{"compound": "A-type La2O3", "system": "lanthanum-site copper, charge +2, spin 1, about C1 symmetry, nucleus: La with 7 O at 2.29 to 2.70 Å, 2.69 Å from the atom with the most spin", "method": "DD-PBE0 on HSE06 geometries", "remark": "a lower, rearranged state exists; the isotropic part lacks core polarization", "¹³⁹La isotropic hyperfine coupling constant [MHz]": -7.77, "anisotropic HF constant b of ¹³⁹La (defined by A∥ = a + 2b) [MHz]": 14.6}